With GGA-PBE, we obtain for CdZn5S3Se3 in P3m1, #156 a lattice parameter a of 4.002 Å, a unit-cell edge length c of 19.68 Å, a ρ_calc of 4.698 g/cm³, an average nearest-neighbor distance of 2.419 Å, a smallest first-neighbour distance of zinc of 2.346 Å and a maximum first-shell Zn–neighbour separation r_max of 2.480 Å.
Calculations on RbLaRu2O6 in P4/mmm, #123 with GGA-PBE yield an atomic volume of 13 Å3/atom.
With GGA-PBE, we obtain for VO2 in I4/m a DOS within ~0.4 eV of EF of 0.492 states/eV per atom and a largest atomic spin magnetic moment of 1.021 μB.
With optB88-vdW, we obtain for Sc5Al3N8 in P2/m (Pm order with 54% unlike pairs) a hole effective mass (harmonic mean over directions) of 0.329 m_e.
With GGA-PBE, we obtain for NiAs-type CrSb a DOS within ~0.2 eV of EF of 0.558 states/eV per atom, an avg. Fermi velocity vF of 4.661 10⁵ m/s, a spin polarization ratio near the Fermi energy of 30.69 % and a largest atomic spin magnetic moment of 2.657 μB. In experiments on CrSb (P63/mmc), the ordered moment is 2.7 μB (for Cr, 298 K, neutron diffraction).
With GGA-PBE, we obtain for FeNbAs2Cl2 in P-6m2, #187 (remark: doubtful: it includes the strain energy of another functional's geometry) a ΔHf of -0.4 eV per atom.
Calculations on CoAg3 in Pmm2, #25 ([100] axis strained uniaxially by +3%) with SCAN yield a DOS within ~0.2 eV of EF of 0.334 states/eV per atom, a spin polarization ratio near the Fermi energy of -26.31 % and a largest atomic spin magnetic moment of 2.077 μB.
Calculations on CoAgAl in I4mm, #107 with GGA-PBEsol (remark: without LO-TO splitting) yield a maximum zone-center phonon frequency (no LO-TO splitting) of 315 cm⁻¹.
Calculations on Ag2ZnC4N4S4 in C2/c (+1.5% uniaxial strain along [100], other dimensions held) with GGA-PBEsol (remark: doubtful) yield a hole effective mass (harmonic mean over directions) of 3.188 m_e.
With GGA-PBEsol, we obtain for Hf2Ta3C5 in R-3m, #166 an atomic volume of 11 Å3/atom.
Calculations on ZrTiSi2 in Pmc21 with GGA-PBE yield a DOS within ~0.2 eV of EF of 0.291 states/eV per atom.
Calculations on AgCuAl2 in P-6m2 (+1% biaxial strain in the (10-10) plane) with r2SCAN+rVV10 yield an atomic volume of 15 Å3/atom.